First-principles data

| Crystal | Space group | Case | Method | Mean distance to the nearest neighbour [Å] | Mean distance from the Y site to its 2 nearest neighbours [Å] |
|---|---|---|---|---|---|
| cubic Y3InN | Pm-3m, #221 | cell parameters taken from Sc3InN | PBEsol | 2.391 | 2.208 |